Calculated properties

crystal	case	theory	remark	result
thermal ALD of TiSi2 on Si-terminated C54-TiSi2(111) from Ti(N(CH3)2)3Cp, then SiHCl3, then H2	doses: 10 Pa for 2 s then 100 Pa for 10 s then 100 Pa for 10 s, with 5 s purges	a mean-field microkinetic model on optB88-vdW//rev-vdW-DF2 (worse than guessing on published processes)	this model missed its lab check; the model has no sink for the precursor's carbon, so any that stays limits growth; saturation is unsure, as dense layers rebuild the surface; etching, with solid C favoured; that may be false, as this functional puts deposition too far uphill; the amount may depend on the film's assumed reach	net Si gain per ALD cycle at a substrate temperature of 300 °C -10 atoms/nm²; net Ti gain per ALD cycle at a substrate temperature of 300 °C -5.0 atoms/nm²; net Si gain per ALD cycle at a substrate temperature of 400 °C -10 atoms/nm²; net Ti gain per ALD cycle at a substrate temperature of 400 °C -5.0 atoms/nm²
WSi2 film grown by thermal ALD from sequential W(CO)6 and SiH3CH3 exposures, in that order, on Si-terminated tetragonal-phase WSi2(112)	doses: 10 Pa for 2 s then 100 Pa for 10 s, with 5 s purges	a mean-field microkinetic model on rev-vdW-DF2 (worse than guessing on published processes)	this model missed its lab check; growth from the precursor alone may be false; the model has no sink for the precursor's carbon, so any that stays limits growth; saturation is unsure, as dense layers rebuild the surface; no growth of WSi2, with solid C favoured; that may be false, as this functional puts deposition too far uphill	net Si gain per ALD cycle at a substrate temperature of 200 °C 0.00 atoms/nm²; net W gain per ALD cycle at a substrate temperature of 200 °C 0.00 atoms/nm²; net Si gain per ALD cycle at a substrate temperature of 300 °C 0.00 atoms/nm²; net W gain per ALD cycle at a substrate temperature of 300 °C 0.00 atoms/nm²; net Si gain per ALD cycle at a substrate temperature of 400 °C 0.00 atoms/nm²; net W gain per ALD cycle at a substrate temperature of 400 °C 0.00 atoms/nm²